| crystal | space group | case | theory | result | observed |
|---|---|---|---|---|---|
| Co7Fe | Cmm2, orthorhombic | ε_[010] = -2%, uniaxial | DFT (PBE) | electronic DOS in a window of about ±0.2 eV centered on the Fermi energy 0.871 states/eV per atom; spin polarization around the Fermi energy -63.28 %; largest local magnetic moment (spin contribution) 2.525 Bohr magnetons; E(ε) − E(0) 4.774 meV/atom; longitudinal stress in uniaxial tension (+) or compression (−) -7.028 GPa | - |
| hexagonal GaN | - | ε_[11-20] = +0.5%, uniaxial | vdW-DF-cx | softest optical mode frequency at q = 0 (negative if unstable) 141.3 cm⁻¹ | - |
| Si7C3 | R3m | -1.5% biaxial strain in the (0001) plane | GFN1-xTB (tight binding) | atomic volume 15 Å^3/atom | - |
| Li8Eu7Sn10 | Cmmm | - | PBE+U | calculated gap between occupied and unoccupied bands at the sampled k-points (may overestimate the band gap, reported as 0 below 0.1 eV) 0.00 eV | - |
| Co2Fe2Mn | Fmmm, orthorhombic | - | DFT (PBEsol) | net magnetization 1.8 μB/atom | - |
| InSbSe3 | C2/m | - | PBE+D3(BJ) | mass per unit volume 6.153 g/cc; average nearest-neighbor distance ⟨dNN⟩ 2.766 Å; lattice parameter a 18.69 Å; lattice constant b 3.985 Å; lattice parameter c 6.917 Å; ∠(a, c) of the conventional cell 97.06 degrees | InSbSe3 (α, orthorhombic): density = 6.07 g/cm³ |
| AlBNSb | Pmm2, orthorhombic | - | r2SCAN meta-GGA | calculated band gap 0.0 eV | - |
| PtIrTaW | Pmm2, orthorhombic | P = 8 GPa | r2SCAN meta-GGA | atomic volume 15 Å^3/atom | - |